With PET-OMAD-S (machine-learned potential), we obtain for AlTaO₄ (space group Cmmm) (at 9 GPa) a lowest optical phonon frequency at Γ (imaginary shown as negative) of 92.55 cm^-1.